DFT results

SrTa2O6 (Pnma), As substituting for O (site 2 of 4), 1 in 24 by DD-r²SCANH → computed energy separation between the highest filled and lowest empty states 2.510 eV, M_tot per cell 1 μ_B, largest single-site spin moment (m_max) 0.426 μ_B
Ti3Co2Pd2As4 (Pm, monoclinic), point defect Au_Pd (10-fold site), 1 out of 6 by HSE06 → substitutional energy 1.30 eV
RuB (I41md), (110) surface, 7.0 Å film by PBEsol → vacuum work function 4.38 eV
ZrNbFeCo3 (R3m) by PET-OMat-S (machine-learned potential) → Voigt–Reuss–Hill shear modulus 77.05 GPa, VRH-averaged elastic modulus E 199.8 GPa, highest zone-center phonon frequency of the computed cell 327.1 cm^-1, mixing energy relative to ZrNbCo4 and ZrNbFe4 in the F-43m structure -0.016 meV per atom, isotropic Poisson ratio (VRH) 0.296, speed of sound (longitudinal, polycrystalline) 5.558 km s⁻¹
ordered Sc0.875In0.125N (Pmmm, orthorhombic), neutral point defect V_N (site 2 of 5), supercell of 32 atoms by r2SCAN → mean radial shift ⟨Δr⟩ of the defect's first neighbours (negative if inward) 0.092 Å, maximum atomic displacement in the host lattice 0.102 Å
MgFe2 (P63/mmc) by PBEsol → K0 51 GPa
MgCd2STe2 (P3m1, trigonal), (11-20) face, slab thickness = 4.4 Å by SG4 (remark: doubtful: it includes the strain energy of another functional's geometry) → surface energy 0.22 J m-2
YRh2Zn3 (P6/mmm), Ag substituting for Rh, 1 in 12 by HSE06 → DOS within ~0.4 eV of EF 0.408 states/eV per atom
HfTe (P-6m2, hexagonal), (11-20) face, slab thickness = 7.4 Å by HSEsol (remark: doubtful: the gap is so narrow that the bands may be crossed or inverted) → computed VBM–CBM gap 0.11 eV
CsAgPbF6 (P312), Ga substituting for Pb, 16.7% Ga by r2SCAN → M_tot per cell 1 μ_B, largest single-site spin moment (m_max) 0.211 μ_B
Zr3VC2 (P63/mmc), neutral Zr interstitial, 36-atom cell by r2SCAN (remark: not the ground state) → DOS within ~0.4 eV of EF 0.511 states/eV per atom, spin polarization near the Fermi level 4.48 %, M_tot per cell 8.632 μ_B, largest single-site spin moment (m_max) 1.781 μ_B
Mg2Ni3As (R-3m, rhombohedral), neutral point defect V_Ni, 24-atom supercell, referenced to the pure elements by HSE06 (remark: doubtful: it includes the strain energy of another functional's geometry) → defect formation enthalpy ΔHf 1.05 eV
ScCr3W2 (Cm, monoclinic) by r2SCAN → DOS within ~0.4 eV of EF 0.855 states/eV per atom
Ca5Cu2In (Fmmm), Ga substituting for In, 1 in 4 by HSE06 → DOS within ~0.4 eV of EF 0.517 states/eV per atom
MgNi6Ge6 (P6/mmm, hexagonal), (10-11) face, slab thickness = 3.8 Å by HISS → computed VBM–CBM gap 0.00 eV
LiW15 (R-3m), far pair by PBEsol (remark: doubtful) → pair interaction energy (negative = attractive) 0.162 eV
ZnSeO3 (Pnma) by r²SCAN+D4 → computed widest DOS gap near the Fermi level EF 4.189 eV, computed energy separation between the highest filled and lowest empty states 4.189 eV
La3Pt8Ni (R-3m, rhombohedral) by r2SCAN → DOS within ~0.4 eV of EF 0.635 states/eV per atom
Sc3ZnN2 (P6_3/mmc, hexagonal), point defect In_Zn, 1 out of 8 by MS-PBEl → DOS within ~0.4 eV of EF 0.437 states/eV per atom
ScCoCuIn (F-43m), neutral In vacancy, 32-atom cell, from the pure elements by MACE-MPA-0 (machine-learned potential) → defect formation enthalpy ΔHf 2.85 eV
Nb5WC3 (P3m1), Ta substituting for W, 1 in 4 by r²SCAN+SOC → DOS within ~0.4 eV of EF 0.386 states/eV per atom
SnGe2 (I41/amd), Al substituting for Sn, 1 in 10 by LDA → DOS within ~0.4 eV of EF 0.150 states/eV per atom
Cd2SeS (P3m1) by r2SCAN → unit-cell edge length a 4.252 Å, unit-cell parameter c 6.936 Å, ρ_calc 5.134 g/cm^3, nearest-neighbor distance averaged over all atoms 2.577 Å, average bond length from S to its 4 closest atoms 2.568 Å
Sr2Zn7Al (P-4m2, tetragonal), neutral point defect V_Zn (site 4 of 5), supercell of 30 atoms by LDA → DOS within ~0.4 eV of EF 0.489 states/eV per atom